r²SCAN ΔSCF on r²SCAN+rVV10 geometries predicts that an O atom (in C5HF6O2; bonded to C, and to Ga of the surface; one of 2 alike) of reacted hexafluoroacetylacetone (enol) (split into C5HF6O2 (on Ga) and H (on O)) on amorphous InGaZnO$_4$ surface at a coverage of 6.9 OH per nm² (areal coverage of 0.86 per square nanometer) (remark: not checked against measurements; one small patch, and a learned potential made the glass; the surface is metastable, as it has a lower form; other products may be lower) has a core-level O 1s binding-energy shift (relative to O bonded to C in gaseous Hhfac) of -1.70 eV, an initial-state part of the O 1s shift (relative to O bonded to C in gaseous Hhfac) of -0.38 eV and a final-state (screening) part of the O 1s shift (relative to O bonded to C in gaseous Hhfac) of -1.32 eV.